| formula | symmetry | case | functional | result |
|---|---|---|---|---|
| GaNiTa | Cmcm | (010) plane strained biaxially by -3% | HSE06 hybrid DFT | density of electronic states g(E) within roughly 0.2 eV on either side of the Fermi level 0.277 states/eV per atom |
| Co3MoNi2Pt2 | P-4m2 | at 4 gigapascals | DFT (PBEsol) | magnetic moment per atom 0.60 Bohr magnetons per atom |